Calculated properties

Compound	Symmetry	Method	Lowest optical-branch frequency at the BZ center (negative for an imaginary mode) [cm⁻¹]
Bi₂S₃	R3̄m	r²SCAN+D3(BJ)	41.21
Fe₂CoPt₂Ni	P4mm	EAM (force field)	67.02